DFT results

At the r²SCAN+SOC level, A15 Cr3Rh shows a density of states within about 0.2 eV of the Fermi energy of 1.487 states/eV per atom.

At the r2SCAN level, K2SnH5F (#107) shows an average volume per atom of 15.5 Å³ per atom.

At the r2SCAN level, a two-dimensional (2D) nanosheet of TaMoS2Se2 (uniaxially strained by +1% along a shortest lattice vector) (remark: doubtful) shows a work function of 5.98 eV.

At the PBEsol level, HfV2N3 (#11) shows an enthalpy of formation of -1.38 eV per atom.

According to SevenNet-0 (machine-learned potential), ordered Zr0.2Ti0.8N (#139) has a compression modulus of 291 GPa.

According to LDA, Co4Al3Ge (#123) (under 10 GPa) has a total magnetic moment per atom of 0.07 μB per atom.

At the BEEF-vdW level, BaBi2 (#227) (remark: doubtful) shows a relative energy E_rel (reference: P21/m structure) of 111.1 meV/atom.

At the SevenNet-0+D3(BJ) (machine-learned potential) level, Ga4AlAs3Sb2 (#44) (biaxially strained by +0.75% in the (100) plane) shows an average volume per atom of 25.2 Å³ per atom.

At the PET-OMat-S (machine-learned potential) level, Ag2Te2S (C2/m) (+3% uniaxial strain along [010]) shows an average volume per atom of 28.1 Å³ per atom.

According to HSE06, Zr2Ti4GeAs2 (Amm2) (at 4.5 GPa) has a density of states within about 0.2 eV of the Fermi energy of 0.230 states/eV per atom.

According to MACE-MPA-0 (machine-learned potential), MnAu4In3 (I4/mmm) has a compression modulus of 80 GPa.

At the rVV10 level, C10H8Br2Cl2As2Pt (P-1) shows a calculated minimum direct energy gap of 0.976 eV.